Relaxed structures from a DFT study of SiF2 adsorbed on Si-terminated HfSi(210) (axes b < c < a)

They can include metastable forms and reference structures, such as a clean host or a free molecule. Learned potentials proposed many of the starting structures, and made any amorphous part.

A slab (F2Hf24Si25), relaxed in rev-vdW-DF2 with the first 20 atoms held:
51
Lattice="11.48 0 0 -4.7718 9.3161 0 0 0 22.5" pbc="T T F"
Si 0.788 1.233 6
Si 4.815 4.577 6
Si -1.598 5.891 6
Si 2.429 9.235 6
Hf 9.566 1.217 6.156
Hf 3.223 2.393 6.156
Hf 7.18 5.875 6.156
Hf 0.837 7.051 6.156
Hf 6.514 2.595 6.669
Hf 0.172 3.771 6.669
Hf 4.129 7.253 6.669
Hf -2.214 8.428 6.669
Si 4.923 0.411 6.825
Si 8.95 3.754 6.825
Si 2.537 5.069 6.825
Si 6.564 8.412 6.825
Si 2.329 3.303 8.543
Si 7.395 4.618 8.543
Si -0.057 7.961 8.543
Si 5.009 9.276 8.543
Hf 2.304 9.27 8.748
Hf 0.746 1.101 8.751
Hf 4.682 4.612 8.759
Hf -1.645 5.761 8.765
Hf 9.181 2.489 9.24
Hf 1.64 6.009 9.233
Hf 6.793 7.143 9.249
Hf 4.023 1.337 9.25
Si 6.45 2.522 9.351
Si 0.085 3.758 9.354
Si 4.068 7.181 9.36
Si -2.311 8.415 9.376
Hf 2.233 3.359 11.223
Hf 7.385 4.516 11.187
Hf -0.134 7.948 11.172
Hf 4.998 9.178 11.183
Si -0.149 2.062 11.271
Si 4.977 3.313 11.333
Si 2.574 7.975 11.333
Si -2.537 6.726 11.355
Hf 6.796 1.246 11.613
Hf -0.786 4.748 11.636
Hf 4.354 5.89 11.633
Hf 1.586 0.065 11.753
Si 4.112 1.12 12.024
Si 9.079 2.539 12.066
Si 1.604 5.877 12.058
Si 6.645 7.18 12.065
Si 2.499 2.305 13.579
F 1.574 0.842 13.877
F 3.189 2.393 15.035

A slab (F2Hf24Si25), relaxed in rev-vdW-DF2 with the first 20 atoms held:
51
Lattice="11.48 0 0 -4.7718 9.3161 0 0 0 22.5" pbc="T T F"
Si 0.788 1.233 6
Si 4.815 4.577 6
Si -1.598 5.891 6
Si 2.429 9.235 6
Hf 9.566 1.217 6.156
Hf 3.223 2.393 6.156
Hf 7.18 5.875 6.156
Hf 0.837 7.051 6.156
Hf 6.514 2.595 6.669
Hf 0.172 3.771 6.669
Hf 4.129 7.253 6.669
Hf -2.214 8.428 6.669
Si 4.923 0.411 6.825
Si 8.95 3.754 6.825
Si 2.537 5.069 6.825
Si 6.564 8.412 6.825
Si 2.329 3.303 8.543
Si 7.395 4.618 8.543
Si -0.057 7.961 8.543
Si 5.009 9.276 8.543
Hf 2.298 9.28 8.746
Hf 0.739 1.108 8.762
Hf 4.686 4.614 8.755
Hf -1.647 5.765 8.756
Hf 4.034 1.337 9.248
Hf 1.644 5.995 9.234
Hf 9.173 2.483 9.25
Si 0.075 3.759 9.346
Hf 6.788 7.144 9.251
Si 6.455 2.525 9.384
Si 4.063 7.186 9.351
Si -2.317 8.418 9.354
Hf 2.233 3.37 11.171
Hf 7.378 4.53 11.192
Hf -0.16 7.979 11.222
Hf 4.993 9.187 11.186
Si -0.142 2.08 11.342
Si 4.971 3.351 11.337
Si -2.551 6.726 11.344
Si 2.577 7.968 11.274
Hf 1.571 0.071 11.642
Hf -0.786 4.746 11.629
Hf 4.348 5.906 11.624
Hf 6.755 1.244 11.743
Si 3.904 1.298 12.009
Si 1.624 5.841 12.044
Si 9.061 2.553 12.062
Si 6.649 7.192 12.071
Si 0.159 9.01 13.568
F 6.41 0.588 13.882
F -0.46 9.19 15.048

A slab (F2Hf24Si25), relaxed in rev-vdW-DF2 with the first 20 atoms held:
51
Lattice="11.48 0 0 -4.7718 9.3161 0 0 0 22.5" pbc="T T F"
Si 0.788 1.233 6
Si 4.815 4.577 6
Si -1.598 5.891 6
Si 2.429 9.235 6
Hf 9.566 1.217 6.156
Hf 3.223 2.393 6.156
Hf 7.18 5.875 6.156
Hf 0.837 7.051 6.156
Hf 6.514 2.595 6.669
Hf 0.172 3.771 6.669
Hf 4.129 7.253 6.669
Hf -2.214 8.428 6.669
Si 4.923 0.411 6.825
Si 8.95 3.754 6.825
Si 2.537 5.069 6.825
Si 6.564 8.412 6.825
Si 2.329 3.303 8.543
Si 7.395 4.618 8.543
Si -0.057 7.961 8.543
Si 5.009 9.276 8.543
Hf 4.683 4.612 8.746
Hf 0.738 1.109 8.762
Hf -1.647 5.765 8.76
Hf 2.299 9.27 8.755
Hf 4.026 1.343 9.229
Hf 1.654 5.994 9.243
Hf 6.795 7.147 9.244
Hf 9.176 2.486 9.254
Si -2.307 8.418 9.346
Si 6.447 2.53 9.355
Si 0.079 3.756 9.358
Si 4.069 7.187 9.365
Hf 2.22 3.311 11.236
Hf 7.364 4.528 11.187
Hf -0.155 8.013 11.168
Hf 4.982 9.187 11.19
Si 4.941 3.324 11.332
Si -2.54 6.74 11.345
Si 2.565 7.999 11.338
Si -0.165 2.069 11.363
Hf 1.588 0.085 11.622
Hf 6.729 1.244 11.626
Hf -0.835 4.729 11.628
Hf 4.371 5.903 11.685
Si 3.997 1.177 12.03
Si 1.513 5.905 12.005
Si 9.024 2.537 12.068
Si 6.665 7.207 12.063
F 2.47 3.498 13.792
Si 3.109 5.046 13.802
F 2.55 5.555 15.227

A slab (F2Hf24Si25), relaxed in rev-vdW-DF2 with the first 20 atoms held:
51
Lattice="11.48 0 0 -4.7718 9.3161 0 0 0 22.5" pbc="T T F"
Si 0.788 1.233 6
Si 4.815 4.577 6
Si -1.598 5.891 6
Si 2.429 9.235 6
Hf 9.566 1.217 6.156
Hf 3.223 2.393 6.156
Hf 7.18 5.875 6.156
Hf 0.837 7.051 6.156
Hf 6.514 2.595 6.669
Hf 0.172 3.771 6.669
Hf 4.129 7.253 6.669
Hf -2.214 8.428 6.669
Si 4.923 0.411 6.825
Si 8.95 3.754 6.825
Si 2.537 5.069 6.825
Si 6.564 8.412 6.825
Si 2.329 3.303 8.543
Si 7.395 4.618 8.543
Si -0.057 7.961 8.543
Si 5.009 9.276 8.543
Hf 2.298 9.272 8.75
Hf 0.741 1.106 8.751
Hf 4.689 4.617 8.753
Hf -1.651 5.765 8.764
Hf 4.027 1.334 9.228
Hf 9.174 2.479 9.242
Hf 1.642 5.998 9.245
Hf 6.791 7.151 9.248
Si 0.073 3.762 9.35
Si -2.311 8.414 9.347
Si 6.45 2.522 9.39
Si 4.064 7.186 9.356
Hf 2.24 3.353 11.179
Hf 7.344 4.525 11.249
Hf -0.154 8.006 11.182
Hf 4.997 9.184 11.178
Si -0.099 2.075 11.322
Si 4.92 3.314 11.296
Si 2.558 7.989 11.348
Si -2.537 6.741 11.365
Hf 1.59 0.076 11.624
Hf -0.791 4.751 11.629
Hf 4.354 5.909 11.631
Hf 6.724 1.25 11.747
Si 3.958 1.21 12.038
Si 9.114 2.477 11.972
Si 6.647 7.23 12.047
Si 1.601 5.861 12.067
Si 7.534 3.522 13.617
F 6.704 2.012 13.905
F 8.239 3.608 15.067
